DFT results

Y$_{2}$Si (I4/mmm, #139) | r2SCAN (remark: the magnetic order is undecided) | net magnetic moment 0.0 μB per atom
molybdenum trisulphide (MoS$_{3}$) (P$\bar{3}$m1, #164) | r2SCAN+rVV10 | net magnetic moment 0.0 μB per atom
Mn5PtAs2 (I4/mmm) | r2SCAN+rVV10 | net magnetic moment 0.4 μB per atom
AlCr$_{2}$TiN$_{4}$ (P3m1, #156) | r2SCAN | net magnetic moment 0.0 μB per atom